Calculated properties

HSE06 run on Ga2Se3 (gallium(III) selenide) [P61] finished: calculated smallest direct gap = 1.956 eV; vs experiment: Ga2Se3 (α, sphalerite, F-43m): smallest direct gap 2.1 eV
HSE06 run on AuAlS2 [I-42d] finished: calculated smallest direct gap = 1.932 eV, hole conductivity effective mass (directional harmonic mean) = 0.778 m_0
PBEsol0 run on Ga5AlP2Sb4 [C2] finished: calculated smallest direct gap = 1.774 eV
PBE0 run on MgSnH6 [P312] finished: calculated smallest direct gap = 2.743 eV
WC run on Ag2ZnSiTe4 [I-4] finished: calculated smallest direct gap = 0.580 eV
r2SCAN run on YTa7O19 [P-6c2], +1.5% biaxial strain in the (0001) plane finished: calculated smallest direct gap = 3.734 eV
HSE06 run on LiAgHgSiTe4 [Pc] finished: calculated smallest direct gap = 1.322 eV
r2SCANh run on RbLiGeF6 [P312] finished: calculated smallest direct gap = 8.444 eV
HSE06 run on ordered Sn0.2Ge0.8S0.6Te0.4 [R3m], under biaxial strain of +0.8% in the (0001) plane finished: calculated smallest direct gap = 0.893 eV
r2SCAN run on SrO (strontium oxide) [Pm-3m], at 15 gigapascals finished: calculated smallest direct gap = 3.204 eV; vs experiment: SrO (NaCl structure, Fm-3m) at ambient pressure: smallest direct gap 5.79 eV (2 K, at X)
PBEsol run on stannite BeCu2SnS4 (remark: doubtful: the gap is so narrow that the bands may be crossed or inverted) finished: calculated smallest direct gap = 0.044 eV
TASK run on Sr2CaBi2 [Cmc21], under biaxial strain of +1% in the (001) plane finished: calculated smallest direct gap = 1.384 eV